DFT results

1. H–Si(100)(2×1) with one Si–H bond per dimer atom, gain peak (mostly the umbrella of CH3 bonded to Al) in the infrared difference spectrum (after less before, reacting groups only, field normal to the surface, 20 cm-1 line width) of the step Si-H* + AlMe3 → Si-AlMe2* + CH4, computational cell 1.2 nm² in area: r²SCAN+rVV10 (remark: not checked against measurements; the product may have lower forms) gain in integrated IR intensity per cell, taken as that of one line of matching height 7.1 km/mol